First-principles data

HfZrTiPdNi3As4 (P1), neutral As interstitial, 33-atom cell, from the pure elements
functional: PET-OMat-S (machine-learned potential)
E_form: 1.39 eV

orthorhombic intermetallic CsKZnSn (Ama2), neutral Cs monovacancy, 32-atom cell, from the pure elements
functional: HSE06
remark: doubtful: it includes the strain energy of another functional's geometry
E_form: 1.01 eV